Simulation summary

Task: estimate the r2SCAN result for the Mn₅Si (201) surface (space group C2/m).
Answer: γ_surf 1.8 J m⁻²

Q: What does r2SCAN give for the (11-20) surface of HfRuP (space group P-62m)?
A: The γ_surf is 2.1 J m⁻².

Q: What does r2SCAN give for the Mg₁₁Zn₂₄SnO₃₆ (100) surface (space group Fmm2)?
A: The γ_surf is 1.1 J m⁻².

Task: estimate the r2SCAN result for the SnB₂O₃F₂ (10-10) surface (space group P31m).
Answer: γ_surf 0.5 J m⁻²

Q: What does r²SCAN+rVV10 give for the Pb₃(BO₃)₂ (001) surface (space group C2/m)?
A: The γ_surf is 0.2 J m⁻².

Task: estimate the r²SCAN+rVV10 result for the rutile SnO₂ (110) surface (space group P4₂/mnm).
Answer: γ_surf 1.6 J m⁻²

Task: estimate the r2SCAN result for the Ga₂₄GeSi₅O₄₈ (101) surface (space group P2/m).
Answer: γ_surf 1.0 J m⁻²

Task: estimate the r2SCAN result for the YPd₆Ga₄ (11-21) surface (space group P-6m2).
Answer: γ_surf 1.4 J m⁻²